Computed values

At the r²SCAN level, Ba2CaO2F2 in I4/mmm shows a principal EFG component Vzz at the F site of -0.86 ×10²¹ V/m² and a quadrupole asymmetry parameter for fluorine of 0.00.